Relaxed structures from a DFT study of Cr at the Σ3 (111)[1-10] symmetric tilt grain boundary in fcc Cu

They can include metastable forms and reference structures, such as a clean host or a free molecule. Learned potentials proposed many of the starting structures, and made any amorphous part.

A periodic cell (CrCu143, net moment 4.1 μB), relaxed in r2SCAN with the first 12 atoms held:
144
Lattice="7.5851 -4.3793 0 7.5851 4.3793 0 0 0 24.7719" pbc="T T T"
Cu 5.057 -2.19 0
Cu 7.585 -2.19 0
Cu 10.113 -2.19 0
Cu 1.264 0 0
Cu 3.793 0 0
Cu 6.321 0 0
Cu 8.849 0 0
Cu 11.378 0 0
Cu 13.906 0 0
Cu 5.057 2.19 0
Cu 7.585 2.19 0
Cu 10.113 2.19 0
Cu 6.315 -2.916 2.065
Cu 8.844 -2.916 2.064
Cu 2.523 -0.726 2.064
Cu 5.051 -0.727 2.065
Cu 7.58 -0.727 2.065
Cu 10.108 -0.727 2.065
Cu 12.636 -0.726 2.065
Cu 3.787 1.463 2.064
Cu 6.316 1.463 2.065
Cu 8.844 1.463 2.065
Cu 11.372 1.463 2.065
Cu 7.58 3.653 2.064
Cu 7.574 -3.643 4.123
Cu 3.781 -1.453 4.123
Cu 6.31 -1.453 4.126
Cu 8.839 -1.454 4.124
Cu 11.368 -1.453 4.126
Cu 2.519 0.736 4.123
Cu 5.047 0.736 4.125
Cu 7.574 0.735 4.126
Cu 10.103 0.735 4.125
Cu 12.631 0.736 4.126
Cu 6.311 2.926 4.124
Cu 8.839 2.925 4.123
Cu 5.039 -2.179 6.184
Cu 7.57 -2.181 6.185
Cu 10.101 -2.181 6.184
Cu 1.251 0.008 6.18
Cu 3.78 0.009 6.185
Cu 6.307 0.008 6.191
Cu 8.836 0.004 6.185
Cu 11.364 0.008 6.191
Cu 13.892 0.009 6.185
Cu 5.047 2.2 6.185
Cu 7.572 2.197 6.184
Cu 10.099 2.197 6.185
Cu 6.294 -2.903 8.238
Cu 8.832 -2.909 8.239
Cu 2.511 -0.719 8.239
Cu 3.785 1.476 8.239
Cu 8.832 1.46 8.239
Cu 7.568 3.66 8.239
Cu 5.035 -0.717 8.253
Cu 7.567 -0.725 8.253
Cu 10.096 -0.725 8.254
Cu 12.629 -0.716 8.253
Cu 6.308 1.473 8.254
Cu 11.356 1.473 8.253
Cu 7.545 -3.625 10.282
Cu 8.827 -1.462 10.322
Cu 3.758 -1.439 10.323
Cu 6.287 -1.442 10.311
Cu 11.367 -1.443 10.312
Cu 7.566 0.732 10.312
Cu 10.089 0.731 10.312
Cu 2.524 0.753 10.283
Cu 5.044 0.752 10.312
Cu 12.611 0.752 10.311
Cu 6.312 2.941 10.322
Cu 8.828 2.913 10.283
Cu 5.019 -2.167 12.387
Cu 7.531 -2.15 12.387
Cu 10.113 -2.15 12.387
Cr 1.236 0.017 12.387
Cu 3.798 0.028 12.387
Cu 6.294 0.017 12.387
Cu 8.822 0.005 12.387
Cu 11.35 0.017 12.387
Cu 13.845 0.029 12.387
Cu 5.039 2.212 12.387
Cu 7.551 2.171 12.387
Cu 10.092 2.172 12.387
Cu 7.546 -3.626 14.491
Cu 8.828 -1.462 14.451
Cu 3.758 -1.439 14.451
Cu 6.288 -1.443 14.462
Cu 11.368 -1.443 14.461
Cu 7.567 0.731 14.461
Cu 10.09 0.731 14.461
Cu 2.525 0.753 14.49
Cu 5.045 0.751 14.461
Cu 12.612 0.752 14.462
Cu 6.313 2.94 14.451
Cu 8.829 2.912 14.49
Cu 6.295 -2.904 16.535
Cu 8.833 -2.909 16.534
Cu 2.512 -0.72 16.533
Cu 5.035 -0.717 16.52
Cu 7.568 -0.726 16.519
Cu 10.097 -0.725 16.519
Cu 12.631 -0.716 16.519
Cu 3.786 1.476 16.534
Cu 6.309 1.472 16.519
Cu 8.833 1.459 16.534
Cu 11.357 1.473 16.52
Cu 7.568 3.659 16.534
Cu 5.039 -2.179 18.588
Cu 7.571 -2.181 18.589
Cu 10.101 -2.181 18.588
Cu 1.251 0.008 18.592
Cu 3.78 0.009 18.587
Cu 6.307 0.008 18.581
Cu 8.836 0.003 18.588
Cu 11.364 0.009 18.581
Cu 13.892 0.009 18.589
Cu 5.048 2.2 18.588
Cu 7.572 2.196 18.588
Cu 10.099 2.197 18.587
Cu 7.574 -3.643 20.649
Cu 3.781 -1.453 20.649
Cu 6.309 -1.453 20.647
Cu 8.838 -1.454 20.649
Cu 11.367 -1.452 20.647
Cu 2.518 0.737 20.649
Cu 5.046 0.737 20.647
Cu 7.574 0.736 20.647
Cu 10.103 0.736 20.647
Cu 12.63 0.737 20.647
Cu 6.311 2.927 20.649
Cu 8.838 2.925 20.649
Cu 6.314 -2.916 22.707
Cu 8.843 -2.916 22.708
Cu 2.522 -0.726 22.708
Cu 5.051 -0.726 22.707
Cu 7.579 -0.726 22.707
Cu 10.107 -0.726 22.707
Cu 12.636 -0.726 22.707
Cu 3.787 1.464 22.708
Cu 6.315 1.464 22.707
Cu 8.843 1.463 22.708
Cu 11.371 1.463 22.707
Cu 7.579 3.653 22.708

A periodic cell (CrCu143, net moment 4.1 μB), relaxed in r2SCAN with the first 12 atoms held:
144
Lattice="7.5851 -4.3793 0 7.5851 4.3793 0 0 0 24.7719" pbc="T T T"
Cu 5.057 -2.19 0
Cu 7.585 -2.19 0
Cu 10.113 -2.19 0
Cu 1.264 0 0
Cu 3.793 0 0
Cu 6.321 0 0
Cu 8.849 0 0
Cu 11.378 0 0
Cu 13.906 0 0
Cu 5.057 2.19 0
Cu 7.585 2.19 0
Cu 10.113 2.19 0
Cu 6.315 -2.916 2.066
Cu 8.843 -2.916 2.064
Cu 2.523 -0.727 2.064
Cu 5.05 -0.726 2.064
Cu 7.579 -0.726 2.066
Cu 10.108 -0.728 2.064
Cu 12.637 -0.726 2.066
Cu 3.788 1.463 2.064
Cu 6.316 1.463 2.065
Cu 8.843 1.462 2.066
Cu 11.372 1.463 2.065
Cu 7.58 3.653 2.064
Cu 7.574 -3.642 4.124
Cu 3.782 -1.455 4.124
Cu 6.306 -1.451 4.123
Cu 8.838 -1.454 4.124
Cu 11.368 -1.454 4.124
Cu 2.518 0.736 4.121
Cu 5.047 0.737 4.124
Cu 7.574 0.736 4.129
Cu 10.103 0.731 4.124
Cu 12.631 0.736 4.129
Cu 6.314 2.928 4.124
Cu 8.839 2.924 4.124
Cu 5.038 -2.179 6.191
Cu 7.56 -2.175 6.177
Cu 10.099 -2.181 6.18
Cu 1.25 0.008 6.18
Cu 3.778 0.008 6.18
Cu 6.303 0.011 6.191
Cu 8.834 0.003 6.192
Cu 11.364 0.003 6.192
Cu 13.895 0.011 6.192
Cu 5.052 2.203 6.178
Cu 7.575 2.2 6.192
Cu 10.099 2.187 6.178
Cu 8.812 -2.898 8.224
Cu 2.511 -0.74 8.225
Cu 3.793 1.48 8.225
Cu 6.295 -2.903 8.253
Cu 5.03 -0.714 8.26
Cu 7.558 -0.716 8.253
Cu 10.095 -0.731 8.259
Cu 12.633 -0.716 8.253
Cu 6.311 1.477 8.252
Cu 8.833 1.46 8.253
Cu 11.358 1.46 8.252
Cu 7.577 3.666 8.259
Cu 7.532 -3.636 10.322
Cu 3.786 -1.475 10.322
Cu 6.299 -1.447 10.322
Cu 8.811 -1.42 10.322
Cu 11.373 -1.42 10.322
Cr 2.506 0.743 10.323
Cu 5.067 0.743 10.322
Cu 7.563 0.743 10.321
Cu 10.092 0.742 10.322
Cu 12.62 0.743 10.321
Cu 6.3 2.933 10.322
Cu 8.812 2.904 10.322
Cu 5.037 -2.178 12.396
Cu 7.566 -2.178 12.392
Cu 10.086 -2.152 12.422
Cu 1.218 0.005 12.422
Cu 3.785 0.005 12.423
Cu 6.301 0.011 12.396
Cu 8.822 0.025 12.396
Cu 11.351 0.024 12.396
Cu 13.871 0.011 12.396
Cu 5.021 2.2 12.392
Cu 7.551 2.201 12.396
Cu 10.087 2.216 12.392
Cu 7.559 -3.635 14.472
Cu 3.773 -1.453 14.472
Cu 6.3 -1.447 14.461
Cu 8.824 -1.444 14.472
Cu 11.362 -1.444 14.471
Cu 2.508 0.742 14.466
Cu 5.042 0.744 14.472
Cu 7.564 0.742 14.464
Cu 10.093 0.741 14.461
Cu 12.622 0.742 14.464
Cu 6.301 2.932 14.461
Cu 8.828 2.926 14.471
Cu 6.303 -2.908 16.527
Cu 8.833 -2.91 16.526
Cu 2.513 -0.721 16.526
Cu 5.04 -0.72 16.526
Cu 7.566 -0.72 16.527
Cu 10.098 -0.721 16.527
Cu 12.629 -0.719 16.526
Cu 3.777 1.469 16.526
Cu 6.307 1.471 16.527
Cu 8.834 1.466 16.526
Cu 11.361 1.466 16.527
Cu 7.57 3.659 16.527
Cu 5.042 -2.181 18.587
Cu 7.572 -2.182 18.587
Cu 10.1 -2.182 18.587
Cu 1.251 0.008 18.587
Cu 3.779 0.008 18.587
Cu 6.306 0.009 18.587
Cu 8.835 0.007 18.588
Cu 11.364 0.007 18.588
Cu 13.893 0.009 18.588
Cu 5.043 2.198 18.586
Cu 7.572 2.198 18.588
Cu 10.1 2.197 18.586
Cu 7.575 -3.643 20.648
Cu 3.781 -1.453 20.648
Cu 6.31 -1.454 20.647
Cu 8.839 -1.454 20.648
Cu 11.367 -1.454 20.648
Cu 2.518 0.736 20.647
Cu 5.046 0.736 20.648
Cu 7.574 0.736 20.648
Cu 10.103 0.736 20.648
Cu 12.631 0.736 20.648
Cu 6.31 2.926 20.648
Cu 8.839 2.926 20.648
Cu 6.315 -2.916 22.707
Cu 8.844 -2.916 22.707
Cu 2.522 -0.726 22.707
Cu 5.051 -0.727 22.707
Cu 7.579 -0.726 22.707
Cu 10.107 -0.726 22.708
Cu 12.636 -0.726 22.707
Cu 3.786 1.463 22.707
Cu 6.315 1.463 22.708
Cu 8.843 1.464 22.707
Cu 11.371 1.463 22.708
Cu 7.579 3.653 22.707

A slab (CrCu143, net moment 4.1 μB), relaxed in r2SCAN with the first 12 atoms held:
144
Lattice="7.5851 -4.3793 0 7.5851 4.3793 0 0 0 35.64" pbc="T T F"
Cu 5.057 -2.19 18.85
Cu 7.586 -2.19 18.85
Cu 10.114 -2.19 18.85
Cu 1.265 0 18.85
Cu 3.793 0 18.85
Cu 6.322 0 18.85
Cu 8.85 0 18.85
Cu 11.378 0 18.85
Cu 13.907 0 18.85
Cu 5.057 2.189 18.85
Cu 7.586 2.189 18.85
Cu 10.114 2.189 18.85
Cu 1.267 0.024 6.396
Cu 7.566 2.175 6.396
Cu 10.138 2.175 6.396
Cu 5.072 -2.2 6.461
Cu 7.589 -2.176 6.461
Cu 10.114 -2.176 6.461
Cu 3.785 -0.007 6.47
Cu 6.309 -0.007 6.461
Cu 8.852 0.01 6.47
Cu 11.394 -0.008 6.461
Cu 13.918 -0.007 6.469
Cu 5.047 2.179 6.461
Cu 7.572 -3.62 8.506
Cu 3.826 -1.464 8.506
Cu 6.322 -1.46 8.515
Cu 8.85 -1.458 8.512
Cu 11.378 -1.461 8.515
Cu 5.056 0.728 8.512
Cu 7.567 0.703 8.507
Cu 10.134 0.703 8.506
Cu 12.645 0.728 8.512
Cu 2.542 0.759 8.507
Cu 6.289 2.916 8.506
Cr 8.85 2.919 8.457
Cu 6.316 -2.919 10.579
Cu 8.852 -2.931 10.57
Cu 2.544 -0.725 10.593
Cu 5.066 -0.727 10.579
Cu 7.59 -0.739 10.579
Cu 10.115 -0.739 10.579
Cu 12.639 -0.727 10.579
Cu 8.853 1.443 10.593
Cu 3.803 1.46 10.579
Cu 6.332 1.463 10.57
Cu 11.373 1.463 10.569
Cu 7.574 3.656 10.593
Cu 5.054 -2.188 12.643
Cu 7.586 -2.194 12.642
Cu 10.114 -2.194 12.643
Cu 1.265 -0.001 12.649
Cu 6.325 0.001 12.643
Cu 11.375 0.001 12.643
Cu 5.061 2.191 12.642
Cu 7.586 2.189 12.649
Cu 10.114 2.189 12.649
Cu 3.8 0.003 12.652
Cu 8.85 -0.008 12.652
Cu 13.9 0.003 12.653
Cu 7.584 -3.649 14.714
Cu 3.792 -1.459 14.714
Cu 6.321 -1.46 14.71
Cu 8.849 -1.463 14.715
Cu 11.378 -1.46 14.71
Cu 2.529 0.73 14.714
Cu 5.06 0.732 14.715
Cu 7.585 0.729 14.714
Cu 10.113 0.73 14.713
Cu 12.639 0.732 14.714
Cu 6.321 2.92 14.714
Cu 8.849 2.92 14.716
Cu 6.319 -2.918 16.779
Cu 8.848 -2.919 16.78
Cu 2.527 -0.729 16.78
Cu 5.056 -0.729 16.778
Cu 7.583 -0.729 16.778
Cu 10.112 -0.729 16.778
Cu 12.64 -0.729 16.779
Cu 3.791 1.461 16.778
Cu 6.32 1.461 16.78
Cu 8.848 1.46 16.779
Cu 11.375 1.461 16.78
Cu 7.583 3.65 16.78
Cu 6.322 -2.92 20.921
Cu 8.851 -2.92 20.921
Cu 2.529 -0.731 20.921
Cu 5.058 -0.731 20.921
Cu 7.586 -0.731 20.921
Cu 10.115 -0.731 20.921
Cu 12.643 -0.731 20.92
Cu 3.794 1.459 20.921
Cu 6.322 1.459 20.921
Cu 8.851 1.459 20.921
Cu 11.379 1.459 20.921
Cu 7.587 3.648 20.921
Cu 7.587 -3.651 22.987
Cu 3.794 -1.461 22.987
Cu 6.323 -1.461 22.987
Cu 8.851 -1.461 22.986
Cu 11.38 -1.461 22.987
Cu 2.53 0.729 22.987
Cu 5.059 0.728 22.986
Cu 7.587 0.729 22.987
Cu 10.115 0.729 22.987
Cu 12.644 0.729 22.986
Cu 6.323 2.918 22.987
Cu 8.851 2.918 22.987
Cu 5.058 -2.191 25.053
Cu 7.587 -2.191 25.053
Cu 10.115 -2.191 25.053
Cu 1.266 -0.001 25.053
Cu 3.794 -0.001 25.052
Cu 6.322 -0.001 25.053
Cu 8.851 -0.002 25.052
Cu 11.379 -0.001 25.053
Cu 13.907 -0.001 25.052
Cu 5.058 2.188 25.053
Cu 7.586 2.188 25.053
Cu 10.115 2.188 25.053
Cu 6.32 -2.92 27.112
Cu 8.848 -2.92 27.113
Cu 2.527 -0.73 27.112
Cu 5.056 -0.73 27.112
Cu 7.584 -0.73 27.112
Cu 10.113 -0.73 27.112
Cu 12.641 -0.73 27.112
Cu 3.792 1.459 27.112
Cu 6.32 1.459 27.113
Cu 8.848 1.46 27.112
Cu 11.377 1.459 27.112
Cu 7.584 3.649 27.112
Cu 7.587 -3.651 29.155
Cu 3.794 -1.461 29.155
Cu 6.322 -1.461 29.155
Cu 8.851 -1.462 29.155
Cu 11.379 -1.462 29.155
Cu 2.53 0.728 29.155
Cu 5.058 0.728 29.155
Cu 7.587 0.728 29.155
Cu 10.115 0.728 29.155
Cu 12.643 0.728 29.155
Cu 6.322 2.918 29.155
Cu 8.851 2.918 29.154

A slab (CrCu143, net moment 4.4 μB), relaxed in r2SCAN with the first 12 atoms held:
144
Lattice="7.5851 -4.3793 0 7.5851 4.3793 0 0 0 35.64" pbc="T T F"
Cu 5.057 -2.19 18.85
Cu 7.586 -2.19 18.85
Cu 10.114 -2.19 18.85
Cu 1.265 0 18.85
Cu 3.793 0 18.85
Cu 6.322 0 18.85
Cu 8.85 0 18.85
Cu 11.378 0 18.85
Cu 13.907 0 18.85
Cu 5.057 2.189 18.85
Cu 7.586 2.189 18.85
Cu 10.114 2.189 18.85
Cu 5.056 -2.189 6.481
Cu 7.584 -2.189 6.481
Cu 10.113 -2.189 6.481
Cu 1.263 0.001 6.481
Cu 3.792 0.001 6.481
Cu 6.32 0.001 6.481
Cu 8.848 0.001 6.481
Cu 11.377 0.001 6.481
Cu 13.905 0.001 6.481
Cu 5.056 2.191 6.481
Cu 7.584 2.19 6.481
Cu 10.113 2.19 6.481
Cu 7.583 -3.648 8.523
Cu 3.79 -1.458 8.523
Cu 6.319 -1.458 8.523
Cu 8.847 -1.458 8.523
Cu 11.375 -1.458 8.523
Cu 2.526 0.731 8.523
Cu 5.055 0.731 8.523
Cu 7.583 0.731 8.523
Cu 10.111 0.732 8.523
Cu 12.64 0.731 8.523
Cu 6.319 2.921 8.523
Cu 8.847 2.921 8.523
Cu 6.322 -2.92 10.582
Cu 8.85 -2.92 10.582
Cu 2.529 -0.73 10.582
Cu 5.058 -0.73 10.582
Cu 7.586 -0.73 10.582
Cu 10.114 -0.73 10.583
Cu 12.643 -0.73 10.583
Cu 3.794 1.459 10.582
Cu 6.322 1.46 10.582
Cu 8.85 1.46 10.583
Cu 11.379 1.459 10.582
Cu 7.586 3.649 10.583
Cu 5.057 -2.189 12.648
Cu 7.585 -2.189 12.648
Cu 10.113 -2.189 12.648
Cu 1.264 0 12.648
Cu 3.792 0 12.648
Cu 6.321 0 12.648
Cu 8.849 0 12.648
Cu 11.377 0 12.648
Cu 13.906 0 12.648
Cu 5.056 2.19 12.648
Cu 7.585 2.19 12.648
Cu 10.113 2.19 12.648
Cu 7.583 -3.648 14.715
Cu 3.791 -1.459 14.715
Cu 6.319 -1.459 14.714
Cu 8.848 -1.459 14.714
Cu 11.376 -1.459 14.715
Cu 2.527 0.731 14.714
Cu 5.055 0.731 14.715
Cu 7.583 0.731 14.715
Cu 10.112 0.731 14.714
Cu 12.64 0.731 14.715
Cu 6.319 2.921 14.715
Cu 8.848 2.921 14.715
Cu 6.319 -2.918 16.78
Cu 8.847 -2.918 16.779
Cu 2.526 -0.728 16.779
Cu 5.055 -0.729 16.78
Cu 7.583 -0.729 16.78
Cu 10.111 -0.728 16.78
Cu 12.64 -0.728 16.78
Cu 3.79 1.461 16.779
Cu 6.319 1.461 16.78
Cu 8.847 1.461 16.78
Cu 11.375 1.461 16.78
Cu 7.583 3.651 16.78
Cu 6.323 -2.921 20.92
Cu 8.851 -2.921 20.921
Cu 2.53 -0.73 20.921
Cu 5.058 -0.731 20.92
Cu 7.587 -0.731 20.92
Cu 10.115 -0.731 20.92
Cu 12.642 -0.731 20.92
Cu 3.793 1.459 20.921
Cu 6.322 1.458 20.92
Cu 8.85 1.46 20.921
Cu 11.379 1.46 20.92
Cu 7.586 3.648 20.92
Cu 7.588 -3.651 22.986
Cu 3.794 -1.459 22.986
Cu 6.323 -1.461 22.985
Cu 8.852 -1.462 22.986
Cu 11.378 -1.462 22.986
Cu 2.53 0.729 22.99
Cu 5.056 0.728 22.986
Cu 7.587 0.729 22.985
Cu 10.115 0.73 22.984
Cu 12.643 0.729 22.985
Cu 6.321 2.918 22.984
Cu 8.851 2.92 22.986
Cu 5.056 -2.189 25.048
Cu 6.319 -0.001 25.048
Cu 8.851 -0.003 25.048
Cu 11.378 -0.003 25.048
Cu 13.909 -0.001 25.048
Cu 7.588 2.19 25.048
Cu 7.588 -2.192 25.052
Cu 10.115 -2.193 25.058
Cu 1.267 0 25.058
Cu 3.792 0 25.058
Cu 5.056 2.188 25.052
Cu 10.114 2.191 25.052
Cu 6.315 -2.915 27.103
Cu 8.851 -2.921 27.131
Cu 2.528 -0.727 27.132
Cu 5.05 -0.727 27.113
Cu 7.578 -0.728 27.103
Cu 10.113 -0.737 27.112
Cu 12.648 -0.729 27.102
Cu 3.789 1.458 27.132
Cu 6.325 1.464 27.102
Cu 8.851 1.453 27.102
Cu 11.375 1.452 27.102
Cu 7.591 3.652 27.112
Cu 7.54 -3.651 29.153
Cu 3.818 -1.503 29.153
Cu 6.323 -1.462 29.156
Cu 8.827 -1.421 29.153
Cu 11.403 -1.421 29.154
Cu 5.106 0.728 29.153
Cu 7.587 0.728 29.151
Cu 10.115 0.728 29.156
Cu 12.644 0.728 29.151
Cu 6.323 2.918 29.156
Cu 8.827 2.877 29.154
Cr 2.53 0.728 29.389
